Task: estimate the TM result for a neutral Al antisite on the Ag site (next to 5 Ag, 5 Al and 2 Y) in YAg₇Al₅ intermetallic (C2, No. 5) (26-site supercell).
Answer: density of states within about 0.4 eV of the Fermi level 0.283 states/eV per atom

Task: estimate the hybrid DFT (HSE06) result for Zr₆CoSi₂ (zirconium cobalt silicide) (P31m, No. 157).
Answer: density of states within about 0.4 eV of the Fermi level 0.789 states/eV per atom

Q: What does HSE12s give for a (112̄0)-oriented surface of Co₄PtNi intermetallic (P6/mmm, No. 191) (8.0 Å thick layer) (remark: doubtful: it includes the strain energy of another functional's geometry)?
A: The surface energy is 0.70 J/m2.

Task: estimate the DFT (r2SCAN) result for the (10-10) surface of La3ZnAl3Si2 (P-62m) (6.2 Å film).
Answer: mean distance to the nearest neighbour 2.777 Å, distance between the film's outermost nuclei 5.240 Å and shortest distance between two atoms 2.587 Å

Q: What does PBEsol+DMFT give for Pd substituting for Be in zinc-blende BeS (F-43m) (1 in 27)?
A: The largest lasting moment of a d shell in the paramagnet is 0.559 μB and the largest instantaneous moment of a d shell is 0.980 μB.

Task: estimate the r2SCAN+SOC result for a (110)-oriented surface of Pd₂Cu₂Sn intermetallic (C2/m, No. 12) (10.1 Å thick layer).
Answer: work function 4.38 eV

Q: What does DFT (PBEsol) give for a neutral O vacancy (site 3 of 4) in MgCu2P2O8 (C2) (52-atom cell)?
A: The net spin moment of the cell is 6 μB and the largest spin moment on one atom is 0.607 μB.

Task: estimate the vdW-DF2 result for the (010) surface of Ba2CN2I2 (C2/m) (9.5 Å film).
Answer: electron affinity 2.50 eV

Q: What does DFT (r2SCAN) give for the neutral Ta vacancy (site 1 of 2) in Ta₃Mo intermetallic (Immm, No. 71) (36-site supercell)?
A: The largest shift of a host atom is 0.096 Å.

Task: estimate the MACE-MPA-0 (machine-learned potential) result for Sc₆BiSb₃Te₂ (C2, No. 5).
Answer: bulk modulus 62 GPa

Q: What does PET-MAD-S 1.6 (machine-learned potential) give for Sn-site Al in HfSnTe₄ (hafnium tin telluride) (P3m1, No. 156) (sublattice concentration 1/4) (remark: doubtful: it includes the strain energy of another functional's geometry)?
A: The substitution energy is -0.62 eV.

Q: What does hybrid DFT (HSE06) give for Ag substituting for Ti in TiCoSi (P-62m) (1 in 9)?
A: The substitution energy is 3.04 eV.

Q: What does HSE03 give for a (100)-oriented surface of Ti₃Ag intermetallic (P4/nmm, No. 129) (8.6 Å thick layer)?
A: The density of states within about 0.2 eV of the Fermi level is 0.742 states/eV per atom.

Q: What does PET-OMat-S (machine-learned potential) give for Sc₃AuGa₂ intermetallic (P4/mmm, No. 123) (remark: without LO-TO splitting)?
A: The highest zone-center phonon frequency is 221 cm-1.

Task: estimate the PBE0 result for Hf-site Bi in BaHfS₃ (barium hafnium sulfide) (Cmmm, No. 65) (sublattice concentration 1/6).
Answer: computed widest gap near the Fermi level 1.574 eV, computed gap between filled and empty levels 1.030 eV, net spin moment of the cell 1 μB and largest spin moment on one atom 0.212 μB

Task: estimate the DFT (r2SCAN) result for Na-site Sr in double perovskite NaMgLaWO₆ (C2/m, No. 12) (sublattice concentration 1/4).
Answer: substitution energy -1.25 eV

Task: estimate the hybrid DFT (HSE06) result for a (101̄0)-oriented surface of Pt₂ZnGe₂ (platinum zinc germanide) (P3̄m1, No. 164) (11.2 Å thick layer) (remark: doubtful).
Answer: density of states within about 0.2 eV of the Fermi level 0.310 states/eV per atom

Q: What does HSE06+D3 give for a two-dimensional crystal of BiSbSe₂Te (P2₁/m, No. 11) (1-layer-thick film)?
A: The mean distance to the nearest neighbour is 2.797 Å, the height between the outermost atoms is 7.265 Å, the lattice constant a is 4.136 Å and the lattice constant b is 7.216 Å.

Q: What does hybrid DFT (HSE06) give for a neutral Bi antisite on the Au site in CaAuBi₂ intermetallic (P4/nmm, No. 129) (32-atom supercell, elemental reference states) (remark: doubtful: it includes the strain energy of another functional's geometry)?
A: The formation energy is 0.87 eV.

Task: estimate the DFT (PBEsol) result for Th-site Sc in ThSnI₆ (thorium tin iodide) (P3̄1c, No. 163) (sublattice concentration 1/4).
Answer: substitution energy 1.34 eV

Q: What does DFT (PBEsol) give for Au3Ag7 (C2/m)?
A: The lattice constant a is 14.62 Å, the lattice constant b is 4.044 Å, the lattice constant c is 5.779 Å, the density is 13.36 g/cm³, the mean distance to the nearest neighbour is 2.861 Å and the β of the conventional cell is 101.7 °.

Task: estimate the optB88-vdW result for O-site F in Ba₂LaRuO₆ (barium lanthanum ruthenium oxide) (R3̄, No. 148) (sublattice concentration 1/18) (remark: not the ground state).
Answer: net spin moment of the cell 8 μB and largest spin moment on one atom 1.780 μB

Q: What does MS-B86bl give for Nb3Mo4 (R3m)?
A: The density of states within about 0.4 eV of the Fermi level is 0.563 states/eV per atom.

Q: What does optB88-vdW give for the (110) surface of La9Ga4 (I4/m) (8.6 Å film) (remark: doubtful: it includes the strain energy of another functional's geometry)?
A: The surface energy is 1.07 J/m2.

Task: estimate the hybrid DFT (HSE06) result for a (001)-oriented surface of CrAg₈ intermetallic (I4/mmm, No. 139) (6.1 Å thick layer).
Answer: work function 4.11 eV

Task: estimate the r2SCAN+SOC result for the neutral Ta vacancy (site 1 of 2) in Ta₄VMoC₄ (tantalum vanadium molybdenum carbide) (P1̄, No. 2) (30-atom supercell, elemental reference states) (remark: doubtful: it includes the strain energy of another functional's geometry).
Answer: formation energy 3.62 eV

Task: estimate the SevenNet-0 (machine-learned potential) result for V₂Nb₃Ta₂C₇ (vanadium niobium tantalum carbide) (R3m, No. 160).
Answer: bulk modulus 301 GPa

Task: estimate the DFT (r2SCAN) result for a sheet of CdCl2.
Answer: lattice constant a 3.850 Å and height between the outermost atoms 2.887 Å

Task: estimate the r2SCAN+SOC result for 2H-MoTe2 (P63/mmc).
Answer: computed widest gap near the Fermi level 0.874 eV and computed gap between filled and empty levels 0.874 eV
In experiments on it, the band gap is 1.0 eV (2H).

Task: estimate the HSE12s result for the (110) surface of Sc5PtIn4 (P4/mmm) (9.2 Å film) (remark: doubtful: it includes the strain energy of another functional's geometry).
Answer: surface energy 1.01 J/m2

Task: estimate the DFT (PBEsol) result for the (001) surface of TaNb4 (I4/m) (4.9 Å film).
Answer: work function 3.78 eV

Task: estimate the DFT (PBEsol) result for a (001)-oriented film of Hf₂Sn intermetallic (t ≈ 14 Å, outermost Hf atoms replaced with Zr).
Answer: density of states within about 0.2 eV of the Fermi level 1.473 states/eV per atom